Simulation summary

Calculations on antimony on the tungsten site in 2H-tungsten diselenide (P6₃/mmc, hexagonal) with DD-RSH-CAM (remark: this method missed its lab check) yield a (0/-1) acceptor level above the valence band of 0.55 eV and a (0/-1) acceptor level below the conduction band of 0.96 eV. With harmonic transition-state theory on r2SCAN+rVV10//rev-vdW-DF2, we obtain for the reaction CH3N* → CH2N* + H* on Al/Co-terminated CoAl(110) (remark: the same calculation in rev-vdW-DF2 missed its lab check on barriers; the slab's lower magnetic state isn't used) a log10(k_f/s⁻¹) at 200 °C of 11.0, a log10(k_f/s⁻¹) at 300 °C of 11.3, a log10(k_f/s⁻¹) at 400 °C of 11.5 and a base-10 logarithm of the per-site reverse rate constant in s⁻¹ at 300 °C and unit coverages of 5.3.